Simulation summary

Formula & Space group & System & Functional & Remark & Result & experiment \\
\hline
PtPd6Cu & Fm-3m & - & DFT (PBEsol) & - & Poisson's ratio from the Hill-averaged bulk and shear moduli 0.364; speed of sound (longitudinal, polycrystalline) 4.761 km s⁻¹; isotropic aggregate V$_S$ 2.203 km s⁻¹; θ$_D$^el 304.7 K & - \\
SrCaAuAs & F-43m & - & DFT (PBEsol) & - & Poisson's ratio from the Hill-averaged bulk and shear moduli 0.268; speed of sound (longitudinal, polycrystalline) 3.678 km s⁻¹; isotropic aggregate V$_S$ 2.072 km s⁻¹; θ$_D$^el 235.8 K & - \\
ZrNiCu$_4$ & F-43m & - & DFT (PBEsol) & - & Poisson's ratio from the Hill-averaged bulk and shear moduli 0.325; speed of sound (longitudinal, polycrystalline) 5.447 km s⁻¹; isotropic aggregate V$_S$ 2.775 km s⁻¹; θ$_D$^el 396.1 K & - \\
TaV2N & C2/m & - & DFT (PBEsol) & - & Poisson's ratio from the Hill-averaged bulk and shear moduli 0.299; speed of sound (longitudinal, polycrystalline) 6.333 km s⁻¹; isotropic aggregate V$_S$ 3.389 km s⁻¹; θ$_D$^el 490.6 K & - \\
TaMn$_4$Ru & F-43m & - & HSE06 hybrid DFT & - & Poisson's ratio from the Hill-averaged bulk and shear moduli 0.310; speed of sound (longitudinal, polycrystalline) 6.259 km s⁻¹; isotropic aggregate V$_S$ 3.287 km s⁻¹; θ$_D$^el 477.5 K & - \\
Lu$_3$TlC & Pm-3m & - & DFT (PBEsol) & - & Poisson's ratio from the Hill-averaged bulk and shear moduli 0.171; speed of sound (longitudinal, polycrystalline) 4.114 km s⁻¹; isotropic aggregate V$_S$ 2.593 km s⁻¹; θ$_D$^el 307.9 K & - \\
Na$_3$AgBr$_3$I & Pm-3m & - & PBE0 & - & Poisson's ratio from the Hill-averaged bulk and shear moduli 0.292; speed of sound (longitudinal, polycrystalline) 3.036 km s⁻¹; isotropic aggregate V$_S$ 1.644 km s⁻¹; θ$_D$^el 180.1 K & - \\
half-Heusler TiPdSn & F-43m & - & DFT (PBEsol) & - & Poisson's ratio from the Hill-averaged bulk and shear moduli 0.326; speed of sound (longitudinal, polycrystalline) 5.091 km s⁻¹; isotropic aggregate V$_S$ 2.589 km s⁻¹; θ$_D$^el 322.6 K & - \\
MgScInGa & Pmmm & - & DFT (PBEsol) & - & Poisson's ratio from the Hill-averaged bulk and shear moduli 0.208; speed of sound (longitudinal, polycrystalline) 4.998 km s⁻¹; isotropic aggregate V$_S$ 3.036 km s⁻¹; θ$_D$^el 371.2 K & - \\
Ba2ScAsS6 & Fm-3m & - & SevenNet-0 (machine-learned potential) & - & Poisson's ratio from the Hill-averaged bulk and shear moduli 0.334; speed of sound (longitudinal, polycrystalline) 4.710 km s⁻¹; isotropic aggregate V$_S$ 2.351 km s⁻¹; θ$_D$^el 271.5 K & - \\
La$_3$ScO & Pm-3m & - & HSE06 hybrid DFT & - & Poisson's ratio from the Hill-averaged bulk and shear moduli 0.269; speed of sound (longitudinal, polycrystalline) 4.111 km s⁻¹; isotropic aggregate V$_S$ 2.312 km s⁻¹; θ$_D$^el 255.3 K & - \\
CsKSe & F-43m & - & DFT (PBEsol) & - & Poisson's ratio from the Hill-averaged bulk and shear moduli 0.349; speed of sound (longitudinal, polycrystalline) 2.617 km s⁻¹; isotropic aggregate V$_S$ 1.262 km s⁻¹; θ$_D$^el 120.8 K & - \\
ordered Sr$_{0.75}$Ca$_{0.25}$S & Pm-3m & - & MACE-MPA-0 (machine-learned potential) & - & Poisson's ratio from the Hill-averaged bulk and shear moduli 0.225; speed of sound (longitudinal, polycrystalline) 5.397 km s⁻¹; isotropic aggregate V$_S$ 3.215 km s⁻¹; θ$_D$^el 354.1 K & - \\
CaBe$_3$ & P6$_3$/mmc & - & DFT (PBEsol) & doubtful & Poisson's ratio from the Hill-averaged bulk and shear moduli 0.235 & - \\
Sc$_3$CPb & Pm-3m & - & DFT (PBEsol) & - & Poisson's ratio from the Hill-averaged bulk and shear moduli 0.188; speed of sound (longitudinal, polycrystalline) 5.798 km s⁻¹; isotropic aggregate V$_S$ 3.595 km s⁻¹; θ$_D$^el 447.5 K & - \\
Ti5Mo3 & Im-3m & - & DFT (PBEsol) & - & Poisson's ratio from the Hill-averaged bulk and shear moduli 0.394; speed of sound (longitudinal, polycrystalline) 5.572 km s⁻¹; isotropic aggregate V$_S$ 2.326 km s⁻¹; θ$_D$^el 314.0 K & - \\
ordered Y$_3$Al$_{0.5}$Ga$_{0.5}$C & Fm-3m & - & HSE06 hybrid DFT & - & Poisson's ratio from the Hill-averaged bulk and shear moduli 0.164; speed of sound (longitudinal, polycrystalline) 6.222 km s⁻¹; isotropic aggregate V$_S$ 3.943 km s⁻¹; θ$_D$^el 453.6 K & - \\
Ag3PS4 & P-43m & - & BLYP & - & Poisson's ratio from the Hill-averaged bulk and shear moduli 0.371; speed of sound (longitudinal, polycrystalline) 3.670 km s⁻¹; isotropic aggregate V$_S$ 1.660 km s⁻¹; θ$_D$^el 191.8 K & - \\
double perovskite Sr$_2$AlTaO$_6$ & Fm-3m & at a pressure of 5 GPa & DFT (PBEsol) & - & Poisson's ratio from the Hill-averaged bulk and shear moduli 0.248; speed of sound (longitudinal, polycrystalline) 7.316 km s⁻¹; isotropic aggregate V$_S$ 4.236 km s⁻¹; θ$_D$^el 620.8 K & - \\
Ti$_3$Te & Pm-3n & - & r2SCAN meta-GGA & - & Poisson's ratio from the Hill-averaged bulk and shear moduli 0.421 & - \\
Ga$_2$Ge$_2$O$_7$ & Fd-3m & - & MACE-MPA-0 (machine-learned potential) & - & Poisson's ratio from the Hill-averaged bulk and shear moduli 0.383; speed of sound (longitudinal, polycrystalline) 6.291 km s⁻¹; isotropic aggregate V$_S$ 2.744 km s⁻¹; θ$_D$^el 429.2 K & - \\
Ag$_2$CuMg & Pmm2 & - & r2SCAN meta-GGA & - & Poisson's ratio from the Hill-averaged bulk and shear moduli 0.383; speed of sound (longitudinal, polycrystalline) 3.937 km s⁻¹; isotropic aggregate V$_S$ 1.715 km s⁻¹; θ$_D$^el 228.1 K & - \\
rock-salt ScN & - & - & DFT (PBEsol) & - & Poisson's ratio from the Hill-averaged bulk and shear moduli 0.191; speed of sound (longitudinal, polycrystalline) 9.984 km s⁻¹; isotropic aggregate V$_S$ 6.169 km s⁻¹; θ$_D$^el 905.8 K & Debye temperature = 721 K \\
antifluorite Na$_2$O & - & - & DFT (PBEsol) & - & Poisson's ratio from the Hill-averaged bulk and shear moduli 0.232; speed of sound (longitudinal, polycrystalline) 6.135 km s⁻¹; isotropic aggregate V$_S$ 3.626 km s⁻¹; θ$_D$^el 494.3 K & - \\